Simulation summary

Calculations on In migration by the interstitial mechanism in AlAs (zinc-blende, charge +3) with RPA+ on HSE06's orbitals yield a migration barrier (in all three dimensions) of 1.53 eV.

With HSE, we obtain for a randomly substituted solid solution of (Ga0.625Sb0.375)2O3 in C2/m, No. 12 (remark: The cell didn't keep the structure that is given, since its atoms moved up to 1.7 Å from their sites, so its values are those of a distorted form) a computed band gap of 3.16 eV.

Calculations on the P_Si–Sn_Ge center in zinc-blende SiGe in F-43m, No. 216 (an ordered alloy) with HSE (remark: P_Si–Sn_Ge(+1) can rearrange into a lower defect; P_Si(+1) can rearrange into a lower defect; Sn_Ge(0) can rearrange into a lower defect) yield a binding energy (positive if they attract) (Fermi level at the valence band's top) of 0.18 eV, a binding energy (positive if they attract) (Fermi level at mid-gap) of 0.18 eV, a binding energy (positive if they attract) (Fermi level at the conduction band's bottom) of 0.18 eV and a binding energy (positive if they attract) (between neutral defects) of 0.18 eV.

With r²SCAN, we obtain for the C_O–Cu_i center in corundum (Al2O3) (remark: C_O–Cu_i(+7) may not be converged; the host may rearrange around C_O–Cu_i(+7); a level of C_O–Cu_i may be missing) a metastable transition level above valence band (+7/+6) of 0.19 eV.

Calculations on a randomly substituted solid solution of Pb0.867Cu0.133S in Fm-3m, No. 225 with r2SCAN+rVV10 (remark: The cell didn't keep the structure that is given, since its atoms moved up to 1.4 Å from their sites, so its values are those of a distorted form) yield a mixing energy of 54.9 meV/atom, an interaction parameter of 0.950 eV per shared site, a net spin moment of 0.01 μB/atom, a density of 7.27 g/cm³ and a volume above Vegard's law of 3.4 %.

Calculations on a (110)-oriented surface of NdP5 in P2_1/m, No. 11 (terminated by P over P and P, from the bulk band edges) with r²SCAN (remark: 4f levels left out) yield an electron affinity of 5.00 eV.

With r2SCAN with HSE06 band edges, we obtain for a V_Ge center in MgCaGe in Pnma, No. 62 (in the growth that favours it most) (remark: further charges may be stable) a formation energy with Fermi level in mid gap of 1.42 eV.

With PBE0, we obtain for the V_Ca–V_Ca center in alpha-CaF2 (remark: v_Ca–v_Ca(-3) may not be converged) a binding energy (positive if they attract) (v_Ca(-2) + v_Ca(-1) → v_Ca–v_Ca(-3)) of -0.42 eV.